Computed values

Calculations on YAgSSe in Cmm2, orthorhombic (+2.25% axial strain in the [010] direction) with r²SCAN yield a volume per atom of 23.4 Å³ per atom. Calculations on wurtzite BeSe with PBEsol yield a volume per atom of 16.8 Å³ per atom. Calculations on Mn4ZnAl in Cmmm, orthorhombic with PBEsol yield a volume per atom of 11.2 Å³ per atom. With PET-OMat-S (machine-learned potential), we obtain for Tl2SiCl6 in Fm-3m, cubic a volume per atom of 27.4 Å³ per atom.